Simulation summary

formula & space group & case & method & remark & result \\
\hline
hexagonal Zn3SeTe2 & P63mc, no. 186 & - & SevenNet-l3i5 (machine-learned potential) & - & lowest zone-centre optic mode frequency (negative when imaginary) 25.36 cm⁻¹ \\
MnVNP & Cc & -1.6% biaxial strain in the (001) plane & r²SCAN & doubtful: the average over energy may be far from the value at the Fermi level itself, and can even change the other way & DOS within ~0.4 eV of E_F 0.702 states/eV per atom \\
monoclinic Ta3SbO10 & Pm, no. 6 & ε_[100] = -0.8%, uniaxial & MACE-MPA-0 (machine-learned potential) & - & volume per atom 17 Å^3/atom \\
TlBiOSe & C2/m & - & GGA-PBE & - & average nearest-neighbor distance at the 6-coordinate O site 2.705 angstrom \\